hybrid DFT (HSE06) run on monoclinic hafnium dioxide (P21/c, #14), O-site C (C_O), O site, CN = 3 (Hf), d_avg = 2.08 Å, M = 0 μB (q = +4), 1 μB (q = +3), metastable at q = +4 (remark: it has rearranged away from the named sites; the host also self-traps holes; such values missed their lab check) finished: emission width at 0 K (hole capture at charge +3) = 0.56 eV
DFT (r2SCAN) run on 4H-carborundum, Si-site Pd (Pd_Si), hexagonal Si site, spin moment 1 μB in charge state +1 and 2 μB in charge state 0 (remark: such values missed their lab check) finished: emission width at 0 K (electron capture at charge +1) = 0.33 eV, emission width at 0 K (hole capture at charge 0) = 0.32 eV
DFT (r2SCAN) run on wurtzite GaN (P63mc), vacancy of Ga next to a vacancy of N, net spin 1 μB at charge +1 and 0 μB at charge 0 (remark: such values missed their lab check) finished: emission width at 0 K (electron capture at charge +1) = 0.39 eV, emission width at 0 K (hole capture at charge 0) = 0.29 eV
HISS run on β-trisilicon tetranitride (P63/m, #176), Rh interstitial defect (Rh_i), M_tot = 1 μ_B at q = -2, M_tot = 0 μ_B at q = -3 (remark: one charge is never the lowest (negative U); the same atoms are lower as another defect; such values missed their lab check) finished: emission width at 0 K (hole capture at charge -3) = 0.54 eV
DD-r2SCAN run on elemental silicon (Si), substitutional Ta (Ta_Si), M_tot = 1 μ_B at q = 0, M_tot = 2 μ_B at q = -1 (remark: such values missed their lab check) finished: emission width at 0 K (electron capture at charge 0) = 0.07 eV, emission width at 0 K (hole capture at charge -1) = 0.07 eV
hybrid DFT (HSE06) run on indium gallium zinc oxide (InGaZnO4) (P2/m, #10), Ga-site Au (Au_Ga), cation-ordered structure, total magnetic moment 0 μB for q = 0 and 1 μB for q = -1 (remark: such values missed their lab check) finished: emission width at 0 K (hole capture at charge -1) = 0.40 eV
HISS run on hafnium zirconate (HfZrO4) (Pc, #7), H interstitial defect (H_i), M_tot = 0 μ_B at q = +1, M_tot = 1 μ_B at q = 0 (remark: one charge is never the lowest (negative U); the host also self-traps holes; such values missed their lab check) finished: emission width at 0 K (hole capture at charge 0) = 0.64 eV
DD-r2SCAN run on germanium (Ge), substitutional Ni (Ni_Ge), M_tot = 1 μ_B at q = -1, M_tot = 2 μ_B at q = -2 (remark: the spin is unsure; such values missed their lab check) finished: emission width at 0 K (electron capture at charge -1) = 0.07 eV, emission width at 0 K (hole capture at charge -2) = 0.05 eV
DFT (r2SCAN) run on zinc-blende SiGe, Si monovacancy complexed with Si-site C (V_Si–C_Si), atomically ordered alloy, net magnetization 0 μB/cell (q = 0), 1 μB/cell (q = -1) (remark: the same atoms are lower as another defect; the spin is unsure; such values missed their lab check) finished: emission width at 0 K (electron capture at charge 0) = 0.06 eV
hybrid DFT (HSE06) run on alpha-aluminium oxide, Al-site Os (Os_Al), M_tot = 2 μ_B at q = +3, M_tot = 3 μ_B at q = +2 (remark: such values missed their lab check) finished: emission width at 0 K (electron capture at charge +3) = 0.72 eV
DFT (r2SCAN) run on β-gallia, N interstitial defect (N_i), net spin moment: 1 μB for charge 0, 0 μB for charge -1, metastable defect configuration for charge -1 (remark: a lower electronic state was found; the host also self-traps holes; such values missed their lab check) finished: emission width at 0 K (hole capture at charge -1) = 0.53 eV
HISS run on baddeleyite (zirconium oxide), Zr-site W (W_Zr), M_tot = 1 μ_B at q = +1, M_tot = 2 μ_B at q = 0 (remark: the host also self-traps holes; such values missed their lab check) finished: emission width at 0 K (hole capture at charge 0) = 0.57 eV
HISS run on carbon (C) (Fd-3m, #227), vacancy (V_C), M_tot = 0 μ_B at q = +2, M_tot = 1 μ_B at q = +1 (remark: such values missed their lab check) finished: emission width at 0 K (electron capture at charge +2) = 0.27 eV